Computed values

crystal & space group & case & method & result \\
\hline
D019 GaFe3 & - & -2% uniaxial strain along [0001] & PBEsol & strain energy per atom 3.904 meV/atom; axial stress under uniaxial loading (tensile positive) -5.348 GPa \\
PbPt6Ta & No. 38 & +0.5% biaxial strain in the (100) plane & PET-MAD-S 1.6 (machine-learned potential) & strain energy per atom 0.580 meV/atom; average of the two in-plane principal stresses (tension taken as positive) 1.126 GPa \\
PbCu4SiS4Se2 & No. 8 & -1.2% biaxial strain in the (001) plane & SevenNet-0 (machine-learned potential) & strain energy per atom 1.428 meV/atom; average of the two in-plane principal stresses (tension taken as positive) -0.916 GPa \\
CrB-type MnB & - & +3% biaxial strain in the (001) plane, other dimensions held & PET-OMat-S (machine-learned potential) & strain energy per atom 25.30 meV/atom; average of the two in-plane principal stresses (tension taken as positive) 14.94 GPa \\
TaVSiC3 & No. 156 & -0.5% uniaxial strain along [1-100] & CHGNet 0.3.0 (machine-learned potential) & strain energy per atom 0.100 meV/atom; axial stress under uniaxial loading (tensile positive) -0.505 GPa \\
Rb3SbF6 & No. 146 & -2% biaxial strain in the (0001) plane & SevenNet-l3i5 (machine-learned potential) & strain energy per atom 2.742 meV/atom; average of the two in-plane principal stresses (tension taken as positive) -0.969 GPa \\
CsKMoOF5 & Imm2 & -2% biaxial strain in the (010) plane & SevenNet-l3i5 (machine-learned potential) & strain energy per atom 0.577 meV/atom; average of the two in-plane principal stresses (tension taken as positive) -0.227 GPa \\
Al6ScCa & No. 123 & +3% biaxial strain in the (001) plane & PET-OMat-S (machine-learned potential) & strain energy per atom 14.36 meV/atom; average of the two in-plane principal stresses (tension taken as positive) 3.866 GPa \\